tetragonal AlNiSc₂(110) surface [P4/mmm, No. 123], 6.8 Å slab by DFT (LDA) (remark: doubtful: it includes the strain energy of another functional's geometry) => surface energy 1.7 J/m2
monoclinic SnZnCs₂TeSe₃ [Cm, No. 8] by PET-OMat-S (machine-learned potential) => atomic volume 36 Å3/atom
TeSe2 [C2], neutral O interstitial, 24-atom cell, Te-rich by r2SCAN+D3(BJ) => energy of formation -0.3 eV
wurtzite CdSe by r2SCAN+D4 (remark: doubtful: it includes the strain energy of another functional's geometry) => formation energy -0.7 eV atom⁻¹; vs experiment: formation enthalpy = -146.2 kJ/mol (α, 298.15 K, vapour pressure)
monoclinic Al₂NP(010) surface [Cm, No. 8], 8.7 Å slab by hybrid DFT (HSE06) => conduction band minimum below the vacuum level 3.8 eV
FePt2Ni8, (100) film, about 12 Å thick (on the ordered crystal's own axes) by hybrid DFT (HSE06) => calculated electronic band gap 0.0 eV
trigonal CdPb₂I₆ [P3̄1m, No. 162], isolated sheet, number of layers: 2 by HSE12 => calculated E_g^dir 3.654 eV
AuAl [P4/nmm], (001) surface, 10.5 Å film by WC => surface energy 1.0 J/m2
BaRu2O6 [Pbam], (010) surface, 10.1 Å film by mBEEF => electron work function 5.8 eV
zinc-blende BeS [F-43m], Ge substituting for S, 1 in 27 by r2SCAN+rVV10 => substitution energy 6.1 eV
Li2CuSn2, (001) film, about 10 Å thick, with Zn for the outermost Li by DFT-PBEsol => average distance from each atom to its closest neighbor 2.609 angstrom, out-of-plane distance between the outermost atoms 7.917 angstrom, substituent–host nearest-neighbor distance in the film 2.548 angstrom
tetragonal AgTa₈(100) surface [I4/mmm, No. 139], 9.6 Å slab by hybrid DFT (HSE06) (remark: doubtful: it includes the strain energy of another functional's geometry) => surface energy 3.3 J/m2